## Co diffusion along the Σ27 (115)[1-10] symmetric tilt grain boundary in fcc Cu
GGA-PBEsol results
remark: the same calculation in r2SCAN missed its lab check
activation enthalpy of diffusion in the [1-10] direction, including any defect formation enthalpy: 1.49 eV
activation enthalpy of diffusion in the [55-2] direction, including any defect formation enthalpy: 1.73 eV